First-principles data

Calculations on the Zn-Li pair (Zn_Si–Li_i) in silicon (Si) (charge 0, nearly C3v symmetry) with HSE06 at r²SCAN's lattice yield a length of the Li–Zn bond at the defect center in a supercell of 64 lattice sites with single-k-point sampling of 2.393 angstrom.